Simulation summary

- Sn₃P₄ [P4̄3m]: DFT-PBEsol minimum optical phonon frequency ω_min at the Γ point (imaginary modes negative) 72.01 cm^-1
- strontium indate [Pnma], [001] axis strained uniaxially by +2.4%: DFT-r2SCAN minimum optical phonon frequency ω_min at the Γ point (imaginary modes negative) 69.55 cm^-1, average high-frequency dielectric constant 4.200, static refractive index n(0) averaged over directions 2.050
- GaAlAsSb [Pmc2₁], (100) in-plane biaxial strain of +1%: DFT (LDA) minimum optical phonon frequency ω_min at the Γ point (imaginary modes negative) 50.07 cm^-1
- Ru₃As₇P₅ [P1], [010] axis strained uniaxially by +3%: DFT-r2SCAN minimum optical phonon frequency ω_min at the Γ point (imaginary modes negative) 123.9 cm^-1
- In2Al5P7 [I-4m2]: PET-OMat-S+D3(BJ) (machine-learned potential) minimum optical phonon frequency ω_min at the Γ point (imaginary modes negative) 51.34 cm^-1, average κL at 300 K 26.44 W/(m·K), phonon thermal conductivity κph in the plane normal to c at 300 K 34.07 W/(m·K), isotropic average of the lattice thermal conductivity tensor at 300 K in the absence of isotopic disorder 26.48 W/(m·K)
- Ba₂MgH₆ [Fm3̄m]: PBEsol+D3(BJ) minimum optical phonon frequency ω_min at the Γ point (imaginary modes negative) 108.0 cm^-1, average high-frequency dielectric constant 5.125, static refractive index n(0) averaged over directions 2.264, birefringence (ne − no) 0.000
- Ca₂AlBiO₆ [I4/m]: DFT-PBEsol minimum optical phonon frequency ω_min at the Γ point (imaginary modes negative) -156.3 cm^-1, average high-frequency dielectric constant 4.920, static refractive index n(0) averaged over directions 2.218
- Ag₂HfSe₃ [Imm2]: rev-vdW-DF2 minimum optical phonon frequency ω_min at the Γ point (imaginary modes negative) 25.80 cm^-1